DFT results

natrite (Na₂CO₃) (-1.2% biaxial strain in the (001) plane) was studied in DFT-PBE, where its longest distance from Na to its first shell of neighbours equals 2.695 Å and its strain normal to the (001) plane equals 1.250 %.